Calculated properties

Zr₂CuAuIn₂ [P4̄m2]; PBEsol; excess enthalpy over a mechanical mixture of F4̄3m ZrAuIn and F4̄3m ZrCuIn: 13.07 meV atom⁻¹